Relaxed structures from a DFT study of Al on Ir's site paired with one Ir vacancy in Al3Ir (P63/mmc)

They can include metastable forms and reference structures, such as a clean host or a free molecule. Learned potentials proposed many of the starting structures, and made any amorphous part.

A periodic cell (Al109Ir34), relaxed in r2SCAN:
143
Lattice="6.4076 -11.0984 0 -12.8153 0 0 0 0 -15.4911" pbc="T T T"
Al -4.272 -9.853 -14.868
Al -0.032 -9.857 -14.889
Al 4.303 -9.855 -14.889
Al -6.388 -6.176 -14.863
Al -2.156 -6.175 -14.862
Al 2.137 -6.149 -14.925
Al -8.553 -2.462 -14.873
Al -4.271 -2.477 -14.87
Al 0.006 -2.464 -14.873
Al 2.136 -11.087 -13.592
Ir -6.404 -8.63 -13.557
Ir -2.14 -8.631 -13.557
Ir 2.136 -8.632 -13.566
Al 0.005 -7.397 -13.583
Al 4.266 -7.396 -13.58
Ir -8.533 -4.928 -13.556
Ir -4.273 -4.931 -13.595
Ir -0.012 -4.929 -13.555
Al -6.408 -3.7 -13.581
Al -2.137 -3.701 -13.578
Al 2.135 -3.706 -13.552
Ir -6.396 -1.237 -13.563
Ir -2.148 -1.238 -13.562
Al -8.539 -0.003 -13.556
Al -0.006 -0.003 -13.558
Al -4.272 -7.399 -13.537
Ir -10.68 -1.232 -13.534
Al -0.001 -9.854 -12.253
Al 4.273 -9.855 -12.252
Al 2.135 -6.176 -12.262
Al -4.273 -9.889 -12.232
Al -6.444 -6.179 -12.248
Al -2.099 -6.182 -12.247
Al -8.551 -2.466 -12.242
Al -4.273 -2.457 -12.223
Al 0.007 -2.465 -12.241
Al -4.272 -4.975 -11.063
Al -6.394 -8.643 -10.995
Al -2.152 -8.645 -10.994
Al 2.136 -8.646 -11.011
Al -8.569 -4.927 -11.004
Al 0.024 -4.926 -11.003
Al -10.68 -1.247 -10.966
Al -6.418 -1.218 -11.006
Al -2.128 -1.22 -11.005
Ir -4.272 -9.88 -9.678
Ir 0.009 -9.873 -9.7
Ir 4.262 -9.873 -9.699
Al -0.002 -7.399 -9.716
Al 4.272 -7.399 -9.714
Ir -6.396 -6.173 -9.713
Ir -2.151 -6.173 -9.711
Ir 2.135 -6.161 -9.691
Al -10.68 -3.689 -9.654
Al -6.41 -3.71 -9.699
Al -2.136 -3.71 -9.696
Ir -8.531 -2.482 -9.695
Ir -4.272 -2.482 -9.657
Ir -0.015 -2.482 -9.695
Al -8.541 -0.014 -9.669
Al -4.272 -0.013 -9.663
Al -0.004 -0.014 -9.671
Al -4.273 -7.428 -9.625
Al -4.275 -4.904 -8.48
Al -6.495 -8.661 -8.35
Al -2.05 -8.659 -8.35
Al 2.135 -8.613 -8.376
Al -8.532 -4.945 -8.367
Al -0.012 -4.947 -8.366
Al -6.385 -1.282 -8.381
Al -2.159 -1.281 -8.381
Al -10.681 -1.213 -8.295
Al 0.143 -9.966 -7.117
Al 4.127 -9.966 -7.116
Al -4.272 -9.678 -7.109
Al -6.407 -6.176 -7.121
Al -2.139 -6.175 -7.119
Al 2.137 -6.152 -7.148
Al -8.454 -2.52 -7.105
Al -0.091 -2.521 -7.105
Al -4.272 -2.356 -6.881
Al -4.274 -4.94 -5.979
Al -6.372 -11.055 -5.897
Al -2.174 -11.055 -5.896
Al 0.015 -7.428 -5.877
Al 4.256 -7.428 -5.873
Ir -6.502 -1.181 -5.889
Ir -2.043 -1.183 -5.889
Ir 2.136 -8.666 -5.823
Ir -6.402 -8.6 -5.824
Ir -2.141 -8.6 -5.823
Ir -8.538 -4.946 -5.821
Ir -0.008 -4.946 -5.819
Al 2.135 -3.696 -5.827
Ir -10.681 -1.235 -5.765
Al -4.272 -7.415 -5.246
Al -6.33 -3.593 -5.241
Al -2.215 -3.595 -5.243
Al -4.272 -0.187 -5.223
Al -4.274 -9.959 -4.468
Al -0.034 -9.858 -4.501
Al 4.305 -9.86 -4.499
Al 2.134 -6.205 -4.543
Al -8.592 -2.388 -4.486
Al 0.047 -2.388 -4.486
Al -6.553 -6.186 -4.428
Al -1.991 -6.189 -4.426
Al -4.27 -4.977 -3.424
Al -6.321 -1.27 -3.398
Al -2.223 -1.274 -3.399
Al -6.423 -8.654 -3.272
Al -2.123 -8.657 -3.271
Al 2.137 -8.6 -3.294
Al -8.674 -4.911 -3.274
Al 0.128 -4.912 -3.273
Al -10.68 -1.263 -3.204
Al -6.451 -3.747 -2.373
Al -2.095 -3.748 -2.367
Al 2.137 -11.047 -2.316
Al -4.272 -7.398 -2.273
Ir 2.135 -6.156 -1.975
Al -4.272 -2.49 -1.99
Al -8.531 -0.006 -1.969
Al -0.015 -0.006 -1.973
Ir -4.273 -9.896 -1.925
Ir -0.023 -9.844 -1.922
Ir 4.295 -9.84 -1.921
Al 0.006 -7.395 -1.946
Al 4.267 -7.391 -1.944
Ir -6.426 -6.19 -1.875
Ir -2.115 -6.194 -1.874
Ir -8.572 -2.462 -1.913
Ir 0.024 -2.461 -1.913
Al 2.134 -3.7 -1.809
Al 2.136 -8.699 -0.651
Al -4.272 -5.013 -0.722
Al -6.422 -1.227 -0.678
Al -2.124 -1.224 -0.677
Al -6.356 -8.604 -0.645
Al -2.187 -8.604 -0.645
Al -8.451 -4.911 -0.638
Al -0.091 -4.914 -0.637
Al -10.682 -1.197 -0.594

A periodic cell (Al109Ir34), relaxed in r2SCAN:
143
Lattice="6.4076 -11.0984 0 -12.8153 0 0 0 0 -15.4911" pbc="T T T"
Al -4.261 -9.904 -14.86
Al -0.001 -9.949 -14.883
Al 4.271 -9.86 -14.919
Al -6.407 -6.202 -14.877
Al 2.212 -6.117 -14.884
Al -8.53 -2.469 -14.87
Al 0.039 -2.452 -14.862
Al -4.236 -2.442 -14.877
Al -4.194 -7.407 -13.685
Al -0.041 -7.37 -13.749
Al -2.087 -3.755 -13.68
Ir -6.374 -8.621 -13.57
Ir 2.125 -8.62 -13.568
Ir -8.497 -4.934 -13.59
Ir -4.247 -4.942 -13.626
Al -6.369 -3.717 -13.607
Ir -6.379 -1.265 -13.589
Ir -2.125 -1.259 -13.571
Ir -10.67 -1.235 -13.559
Al -6.404 -11.096 -13.544
Al 2.149 -11.092 -13.544
Ir -2.111 -8.725 -13.489
Al -8.537 -7.406 -13.544
Ir 0.096 -4.899 -13.492
Al -10.625 -3.691 -13.526
Al -8.52 -0.045 -13.523
Al -2.086 -6.191 -12.431
Al 4.285 -9.867 -12.265
Al 0.001 -9.802 -12.252
Al -6.373 -6.182 -12.277
Al 2.087 -6.189 -12.254
Al -4.237 -2.479 -12.277
Al -4.244 -9.852 -12.234
Al -8.499 -2.488 -12.229
Al 0.009 -2.488 -12.236
Al -4.21 -4.962 -11.102
Al -6.405 -8.636 -11.018
Al -2.134 -8.598 -10.991
Al 2.151 -8.634 -11.013
Al -8.55 -4.972 -11.035
Al -0.023 -4.942 -10.995
Al -10.669 -1.233 -10.995
Al -6.374 -1.199 -11.035
Al -2.125 -1.225 -11.02
Al -2.133 -11.088 -9.694
Al 2.147 -11.093 -9.692
Ir 0.01 -9.855 -9.687
Ir 4.287 -9.868 -9.697
Ir -4.269 -9.849 -9.678
Al -8.536 -7.402 -9.69
Al -4.277 -7.395 -9.685
Al -0.003 -7.391 -9.701
Ir -6.408 -6.156 -9.742
Ir -2.146 -6.153 -9.693
Ir 2.138 -6.17 -9.689
Al -6.412 -3.69 -9.746
Al -2.135 -3.688 -9.686
Al 2.135 -3.698 -9.697
Ir -8.537 -2.463 -9.677
Ir -4.274 -2.461 -9.744
Ir -0.005 -2.468 -9.681
Al -12.797 -0.005 -9.685
Al -4.284 -4.918 -8.514
Al -6.411 -8.643 -8.378
Al -2.132 -8.604 -8.38
Al 2.135 -8.626 -8.376
Al -8.557 -4.932 -8.395
Al -0.014 -4.94 -8.384
Al -6.409 -1.21 -8.394
Al -2.124 -1.217 -8.38
Al -10.657 -1.24 -8.328
Al -6.422 -6.16 -7.165
Al -4.279 -2.447 -7.166
Al 4.268 -9.859 -7.135
Al -4.26 -9.801 -7.125
Al -0.004 -9.833 -7.142
Al 2.113 -6.168 -7.145
Al -8.437 -2.519 -7.102
Al -0.045 -2.501 -7.127
Al -2.133 -6.157 -7.02
Al -4.329 -4.891 -5.999
Al 6.401 -11.091 -5.868
Ir -2.128 -8.655 -5.857
Ir 0.042 -4.913 -5.865
Al 2.149 -11.069 -5.842
Ir -6.399 -8.622 -5.815
Ir 2.107 -8.611 -5.815
Al 4.257 -7.418 -5.846
Ir -8.553 -4.96 -5.844
Al -10.662 -3.69 -5.848
Ir -10.68 -1.224 -5.774
Ir -6.388 -1.199 -5.843
Ir -2.137 -1.24 -5.817
Al -8.539 -0.002 -5.843
Al -0.036 -7.368 -5.728
Al -4.231 -7.376 -5.53
Al -2.123 -3.743 -5.524
Al -6.472 -3.657 -5.286
Al -4.295 -9.925 -4.503
Al 0.016 -9.852 -4.52
Al 4.268 -9.859 -4.473
Al -6.49 -6.216 -4.465
Al 2.14 -6.175 -4.522
Al -8.623 -2.411 -4.461
Al -4.264 -2.37 -4.465
Al 0.05 -2.412 -4.505
Al -2.058 -6.223 -3.934
Al -4.316 -4.912 -3.422
Al -2.151 -8.764 -3.289
Al -8.614 -4.947 -3.286
Al 0.1 -4.857 -3.298
Al -6.424 -1.156 -3.286
Al -6.361 -8.619 -3.232
Al 2.079 -8.592 -3.24
Al -2.12 -1.276 -3.235
Al -10.686 -1.224 -3.213
Al -6.416 -3.689 -2.433
Ir 4.282 -9.866 -1.952
Al -4.031 -7.244 -1.975
Al -0.282 -7.233 -1.996
Al -2.151 -3.979 -1.981
Al 2.135 -11.07 -1.941
Al 6.406 -11.096 -1.916
Ir -4.252 -9.858 -1.938
Ir -0.019 -9.818 -1.948
Al 4.252 -7.404 -1.939
Ir -6.414 -6.194 -1.919
Ir 2.09 -6.168 -1.949
Al -10.664 -3.704 -1.892
Ir -8.562 -2.453 -1.925
Ir 0.002 -2.487 -1.941
Ir -4.248 -2.438 -1.919
Al -8.528 -0.009 -1.885
Al -8.418 -4.886 -0.666
Al -4.505 -4.793 -0.715
Al -6.381 -1.359 -0.666
Al -6.344 -8.603 -0.641
Al 2.041 -8.573 -0.634
Al 0.03 -4.916 -0.551
Al -2.128 -1.295 -0.643
Al -10.664 -1.24 -0.607
Al -2.134 -8.659 -0.546
Al -2.297 -6.069 -0.02

A periodic cell (Al109Ir34), relaxed in r2SCAN:
143
Lattice="6.4076 -11.0984 0 -12.8153 0 0 0 0 -15.4911" pbc="T T T"
Al -4.205 -9.801 -14.886
Al -0.064 -9.827 -14.895
Al 4.268 -9.813 -14.928
Al -2.146 -6.252 -14.875
Al -6.402 -6.17 -14.875
Al 2.136 -6.171 -14.902
Al -8.529 -2.465 -14.902
Al -4.323 -2.479 -14.919
Al 0.046 -2.488 -14.942
Al -6.403 -11.094 -13.625
Al -2.136 -11.097 -13.582
Al 2.13 -11.093 -13.627
Ir -6.404 -8.623 -13.561
Ir -2.133 -8.633 -13.587
Ir 2.139 -8.625 -13.572
Al 0.002 -7.401 -13.578
Al 4.272 -7.398 -13.563
Ir -8.543 -4.929 -13.563
Ir -4.278 -4.932 -13.558
Ir 0.007 -4.935 -13.552
Al -6.408 -3.7 -13.555
Al -2.135 -3.705 -13.626
Al 2.137 -3.7 -13.553
Ir -10.673 -1.238 -13.555
Ir -6.414 -1.239 -13.57
Ir -2.139 -1.234 -13.578
Al -4.268 -7.397 -13.527
Al 0.015 -9.88 -12.259
Al 4.277 -9.879 -12.278
Al 2.137 -6.168 -12.263
Al -8.543 -2.463 -12.261
Al -4.256 -2.459 -12.278
Al -0.016 -2.457 -12.29
Al -4.286 -9.919 -12.24
Al -6.45 -6.152 -12.243
Al -2.096 -6.129 -12.239
Al -6.412 -8.622 -11.018
Al -2.14 -8.63 -11.043
Al 2.149 -8.617 -11.027
Al -8.617 -4.891 -10.965
Al -4.288 -4.937 -11.031
Al 0.085 -4.882 -10.987
Al -10.684 -1.336 -10.983
Al -6.412 -1.265 -11.026
Al -2.124 -1.24 -11.03
Al -6.394 -11.09 -9.715
Ir -4.26 -9.855 -9.674
Ir -0.002 -9.868 -9.695
Ir 4.276 -9.865 -9.715
Al -8.535 -7.387 -9.684
Al -4.266 -7.408 -9.656
Al -0.006 -7.4 -9.685
Ir -6.382 -6.19 -9.712
Ir -2.143 -6.183 -9.682
Ir 2.126 -6.211 -9.719
Al -2.141 -3.714 -9.692
Ir -4.277 -2.477 -9.719
Ir -8.506 -2.447 -9.712
Ir -0.053 -2.443 -9.735
Al -8.547 -0.004 -9.7
Al -4.271 -0.005 -9.744
Al -6.42 -3.725 -9.646
Al 2.122 -3.692 -9.333
Al -2.12 -8.652 -8.398
Al 2.138 -8.676 -8.409
Al -6.402 -8.649 -8.388
Al -4.256 -4.931 -8.415
Al -0.008 -4.923 -8.362
Al -6.375 -1.213 -8.414
Al -2.146 -1.207 -8.408
Al -8.624 -4.912 -8.304
Al -10.683 -1.232 -8.348
Al 4.281 -9.859 -7.154
Al 2.034 -6.282 -7.153
Al -6.443 -6.168 -7.158
Al -4.261 -2.45 -7.165
Al -0.058 -2.434 -7.182
Al -4.272 -9.897 -7.082
Al 0.019 -9.89 -7.089
Al -2.084 -6.177 -7.099
Al -8.479 -2.358 -7.147
Al -10.671 -3.706 -6.387
Ir 2.161 -8.662 -5.871
Ir -6.33 -1.253 -5.879
Al -6.406 -11.084 -5.768
Al 2.148 -11.083 -5.822
Al -2.086 -8.671 -5.778
Ir -6.465 -8.623 -5.849
Al 4.235 -7.397 -5.818
Ir -8.533 -4.96 -5.777
Al -4.273 -4.946 -5.841
Ir -0.019 -4.925 -5.837
Ir -10.697 -1.216 -5.822
Ir -2.135 -1.213 -5.843
Al -6.445 -3.676 -5.75
Al -2.117 -3.68 -5.706
Al -4.292 -7.457 -5.566
Al 0.077 -7.383 -5.417
Al -8.484 -0.102 -5.438
Al 0.133 -2.526 -4.559
Al 4.242 -9.863 -4.51
Al -6.431 -6.175 -4.451
Al 2.171 -5.968 -4.518
Al -8.725 -2.605 -4.511
Al -4.279 -2.394 -4.481
Al -4.13 -9.866 -4.364
Al -0.035 -9.845 -4.36
Al -2.127 -6.297 -4.338
Al -6.426 -8.689 -3.27
Al 2.149 -8.565 -3.303
Al -0.025 -4.91 -3.263
Al -6.468 -1.268 -3.307
Al -2.064 -1.244 -3.291
Al -8.524 -4.957 -3.214
Al -4.254 -4.86 -3.239
Al -10.718 -1.225 -3.248
Al -2.132 -10.912 -2.446
Al -0.158 -7.481 -2.437
Al -4.165 -7.448 -2.343
Ir 4.285 -9.87 -1.969
Ir 2.126 -6.161 -1.965
Ir -8.55 -2.459 -1.966
Ir -4.267 -2.459 -1.952
Ir -0.007 -2.462 -1.988
Al -4.241 -0.011 -2.025
Ir -4.363 -9.894 -1.892
Ir 0.092 -9.909 -1.883
Al 4.27 -7.413 -1.914
Ir -6.396 -6.174 -1.925
Ir -2.151 -6.064 -1.864
Al -6.401 -3.688 -1.943
Al -2.134 -3.658 -1.94
Al 2.122 -3.691 -1.933
Al -0.025 -0.019 -1.896
Al -2.12 -8.632 -0.93
Al 2.031 -8.609 -0.675
Al -6.471 -1.149 -0.677
Al -6.319 -8.59 -0.649
Al -0.021 -5.054 -0.649
Al -4.253 -5.022 -0.632
Al -8.546 -4.933 -0.622
Al -10.571 -1.151 -0.645
Al -2.165 -1.219 -0.635

A periodic cell (Al109Ir34), relaxed in r2SCAN:
143
Lattice="6.4076 -11.0984 0 -12.8153 0 0 0 0 -15.4911" pbc="T T T"
Al 2.169 -6.3 -14.96
Al -4.299 -9.916 -14.858
Al -0.053 -9.901 -14.9
Al 4.404 -9.888 -14.855
Al -6.423 -6.145 -14.871
Al -2.11 -6.122 -14.855
Al -4.26 -2.54 -14.892
Al -8.474 -2.442 -14.916
Al -0.039 -2.379 -14.891
Al 0.009 -7.419 -13.899
Al 2.139 -3.727 -13.679
Ir 2.197 -8.682 -13.552
Ir -6.376 -8.638 -13.562
Al -4.253 -7.396 -13.61
Ir -8.528 -4.937 -13.585
Ir -4.266 -4.934 -13.593
Al -6.401 -3.711 -13.572
Al -2.134 -3.7 -13.556
Ir -6.397 -1.258 -13.601
Ir -10.671 -1.25 -13.566
Ir -2.117 -1.244 -13.581
Al -4.262 -0.03 -13.613
Ir -2.163 -8.679 -13.504
Al -8.521 -7.405 -13.533
Ir -0.011 -4.908 -13.518
Al -12.796 -0.009 -13.469
Al -8.535 -0.028 -13.532
Al 0.011 -9.802 -12.266
Al -6.356 -6.156 -12.262
Al -2.096 -6.207 -12.26
Al 2.07 -6.175 -12.303
Al -8.57 -2.509 -12.267
Al -4.278 -2.498 -12.259
Al 0.048 -2.513 -12.254
Al 4.26 -9.884 -12.225
Al -4.245 -9.844 -12.228
Al -6.385 -8.608 -11.006
Al -2.152 -8.617 -10.978
Al 2.146 -8.626 -11.016
Al -8.544 -4.977 -11.043
Al -0.026 -4.938 -10.999
Al -2.128 -1.285 -11.026
Al -10.675 -1.224 -11.004
Al -6.41 -1.235 -11.049
Al -4.243 -4.951 -10.89
Ir -6.461 -6.197 -9.756
Ir 0.005 -9.87 -9.682
Ir 4.271 -9.876 -9.662
Ir -4.269 -9.838 -9.674
Al 0.018 -7.412 -9.711
Al 4.256 -7.415 -9.701
Ir -2.088 -6.198 -9.731
Ir 2.134 -6.166 -9.71
Al -10.676 -3.693 -9.738
Al -6.379 -3.728 -9.662
Ir -8.529 -2.473 -9.706
Ir -0.017 -2.479 -9.695
Ir -4.275 -2.437 -9.728
Al -12.804 -0.002 -9.712
Al -8.549 -0.001 -9.707
Al -4.269 0.001 -9.707
Al -4.277 -7.343 -9.56
Al -2.172 -3.728 -9.585
Al -6.448 -8.66 -8.376
Al -2.101 -8.658 -8.366
Al 2.14 -8.641 -8.375
Al -8.56 -4.928 -8.414
Al 0.037 -4.927 -8.393
Al -6.422 -1.223 -8.424
Al -2.112 -1.202 -8.406
Al -10.679 -1.227 -8.35
Al -4.273 -4.816 -7.875
Al -6.456 -6.18 -7.199
Al -2.086 -6.176 -7.191
Al 2.144 -6.169 -7.162
Al -4.272 -2.252 -7.155
Al 0.053 -9.905 -7.116
Al 4.227 -9.902 -7.086
Al -4.281 -9.789 -7.113
Al -8.462 -2.49 -7.143
Al -0.062 -2.471 -7.134
Al -10.671 -3.674 -5.883
Ir -6.435 -1.254 -5.867
Ir -2.112 -1.258 -5.856
Al -6.41 -11.064 -5.777
Al -2.155 -11.079 -5.816
Ir -6.388 -8.578 -5.823
Ir -2.142 -8.582 -5.816
Ir 2.129 -8.57 -5.822
Al -8.542 -7.393 -5.832
Al 0.005 -7.394 -5.816
Al -4.277 -7.111 -5.76
Ir -8.517 -4.925 -5.844
Ir -0.002 -4.933 -5.844
Al -6.095 -3.84 -5.813
Al -2.405 -3.817 -5.841
Ir -10.689 -1.214 -5.826
Al 2.128 -11.052 -5.522
Al 2.151 -6.119 -4.554
Al -8.514 -2.511 -4.552
Al -0.003 -9.878 -4.491
Al -4.265 -9.73 -4.502
Al -2.071 -6.162 -4.489
Al -0.001 -2.508 -4.546
Al 4.148 -9.812 -4.437
Al -6.471 -6.183 -4.447
Al -4.24 -2.266 -4.437
Al -4.279 -4.8 -3.811
Al -6.509 -8.672 -3.261
Al -8.569 -4.944 -3.268
Al 0.05 -4.945 -3.264
Al -10.666 -1.172 -3.304
Al -6.492 -1.238 -3.308
Al -1.993 -1.188 -3.3
Al -2.053 -8.651 -3.23
Al 1.944 -8.463 -3.225
Al -4.255 -0.02 -2.516
Al -4.337 -7.311 -2.35
Al -2.115 -3.676 -2.06
Ir 0.001 -9.882 -1.955
Ir 2.108 -6.085 -2.011
Al -6.403 -3.732 -2.05
Al -10.653 -3.647 -1.994
Ir -8.519 -2.455 -1.981
Ir 0.032 -2.436 -1.966
Al -6.36 -11.079 -1.855
Ir 4.316 -9.893 -1.921
Ir -4.241 -9.807 -1.939
Al 4.184 -7.426 -1.9
Ir -6.525 -6.193 -1.892
Al -2.073 -6.207 -1.906
Ir -4.274 -2.529 -1.928
Al -8.537 0.001 -1.896
Al 0.12 -7.46 -1.233
Al -4.31 -4.976 -0.774
Al -6.273 -1.218 -0.691
Al -2.26 -1.196 -0.676
Al 2.227 -8.991 -0.614
Al -6.328 -8.556 -0.641
Al -2.231 -8.629 -0.552
Al -8.555 -4.917 -0.64
Al 0.072 -4.83 -0.567
Al -10.646 -1.269 -0.634

A periodic cell (Al109Ir34), relaxed in r2SCAN:
143
Lattice="6.4076 -11.0984 0 -12.8153 0 0 0 0 -15.4911" pbc="T T T"
Al -4.232 -9.889 -14.863
Al -0.036 -9.868 -14.917
Al 4.306 -9.845 -14.899
Al 2.144 -6.174 -14.884
Al -6.409 -6.119 -14.863
Al -2.09 -6.138 -14.855
Al -4.292 -2.496 -14.917
Al -0.004 -2.456 -14.884
Al -8.482 -2.43 -14.903
Al 2.146 -11.092 -13.646
Ir -2.122 -8.632 -13.563
Ir 2.149 -8.632 -13.558
Al -4.254 -7.388 -13.588
Al 0.015 -7.394 -13.579
Ir -4.265 -4.92 -13.563
Ir 0.014 -4.924 -13.553
Al -10.665 -3.691 -13.605
Al -2.124 -3.688 -13.578
Ir -6.396 -1.226 -13.602
Ir -2.13 -1.222 -13.558
Al -6.398 -11.093 -13.547
Al -2.118 -11.094 -13.542
Ir -6.391 -8.622 -13.528
Al -8.534 -7.393 -13.546
Ir -8.524 -4.92 -13.531
Al -6.395 -3.685 -13.543
Ir -10.659 -1.221 -13.531
Al 0.048 -9.867 -12.279
Al 4.257 -9.874 -12.256
Al 2.148 -6.141 -12.257
Al 0.027 -2.467 -12.257
Al -4.25 -2.423 -12.28
Al -4.273 -9.871 -12.228
Al -6.413 -6.163 -12.227
Al -2.114 -6.153 -12.226
Al -8.567 -2.48 -12.249
Al -2.104 -8.654 -11.039
Al -6.428 -8.643 -10.985
Al 2.152 -8.589 -11.015
Al -8.574 -4.912 -10.955
Al -4.275 -4.894 -11.039
Al 0.05 -4.903 -10.997
Al -10.676 -1.269 -10.955
Al -6.433 -1.247 -11.042
Al -2.092 -1.241 -11.016
Al 2.143 -11.094 -9.765
Ir -0.006 -9.865 -9.729
Ir 4.287 -9.856 -9.699
Ir -4.258 -9.836 -9.672
Al -4.268 -7.396 -9.71
Al -0.002 -7.395 -9.66
Ir -6.376 -6.167 -9.672
Ir 2.138 -6.221 -9.713
Al -2.133 -3.702 -9.659
Ir -4.275 -2.47 -9.73
Ir -8.498 -2.439 -9.69
Ir -0.047 -2.436 -9.713
Al -6.383 -11.088 -9.641
Al -8.522 -7.382 -9.64
Ir -2.152 -6.174 -9.65
Al -6.417 -3.707 -9.65
Al -8.556 -0.003 -9.649
Al 2.128 -3.703 -9.484
Al 2.159 -8.67 -8.4
Al -2.154 -8.615 -8.436
Al -4.267 -4.956 -8.436
Al 0.036 -4.912 -8.394
Al -6.381 -1.217 -8.428
Al -2.157 -1.193 -8.4
Al -6.359 -8.604 -8.343
Al -8.653 -4.873 -8.306
Al -10.683 -1.358 -8.306
Al 0.019 -9.885 -7.152
Al -4.28 -2.439 -7.152
Al -4.31 -9.976 -7.087
Al 4.335 -9.828 -7.126
Al -6.523 -6.144 -7.087
Al 2.08 -6.324 -7.03
Al -2.077 -6.131 -6.98
Al -8.381 -2.372 -7.003
Al -0.166 -2.435 -7.03
Al 2.134 -3.7 -6.629
Al 2.165 -11.081 -5.952
Al -2.088 -8.766 -5.885
Ir 2.139 -8.707 -5.873
Ir 0.001 -4.932 -5.943
Al -4.365 -4.822 -5.885
Ir -6.312 -1.177 -5.921
Ir -2.2 -1.193 -5.873
Ir -6.405 -8.631 -5.798
Ir -8.573 -4.978 -5.811
Ir -10.734 -1.236 -5.811
Al 4.217 -7.41 -5.659
Al -0.038 -0.042 -5.66
Al -4.21 -7.362 -5.578
Al 0.103 -7.374 -5.373
Al -2.063 -3.622 -5.373
Al -6.64 -3.547 -5.178
Al -8.529 -0.276 -5.178
Al 0.15 -9.968 -4.451
Al 4.164 -9.928 -4.478
Al -4.287 -2.284 -4.451
Al -4.235 -9.79 -4.412
Al -6.324 -6.169 -4.412
Al -9.358 -2.937 -4.393
Al 1.986 -5.386 -4.338
Al 0.6 -2.985 -4.338
Al -1.042 -5.534 -3.832
Al -1.919 -8.362 -3.363
Al -3.927 -4.879 -3.364
Al -6.607 -1.347 -3.384
Al 2.151 -8.4 -3.339
Al -1.928 -1.336 -3.339
Al -6.503 -8.686 -3.238
Al -8.467 -5.122 -3.214
Al -10.805 -1.071 -3.215
Al -2.141 -11.006 -2.28
Al -4.274 -7.399 -2.254
Al -6.33 -3.749 -2.282
Al 2.11 -3.714 -2.189
Al -4.294 -0.013 -2.144
Al 0.066 -7.311 -2.026
Al -2.026 -3.686 -2.025
Ir -4.344 -9.854 -1.886
Ir 4.246 -9.88 -1.939
Ir 0.024 -9.801 -1.931
Ir -6.436 -6.234 -1.886
Ir 2.245 -6.2 -1.873
Ir -8.519 -2.452 -1.936
Ir -4.204 -2.477 -1.931
Ir 0.025 -2.354 -1.873
Al 6.367 -11.053 -1.813
Al 4.289 -7.456 -1.811
Ir -2.184 -6.193 -1.817
Al 0.073 -4.891 -0.799
Al 2.109 -8.683 -0.666
Al -2.164 -8.623 -0.705
Al -4.279 -4.961 -0.706
Al -6.399 -1.229 -0.745
Al -2.193 -1.229 -0.666
Al -6.288 -8.563 -0.598
Al -8.544 -4.85 -0.637
Al -10.61 -1.274 -0.637
